Computed values

orthorhombic NiSi(001)/L12 Ni3Si(110) stack | r2SCAN+rVV10 | separation work 5.41 J m-2 | shortest interatomic distance across the interface 2.27 angstrom | ΔΦ (NiSi relative to Ni3Si) 0.517 eV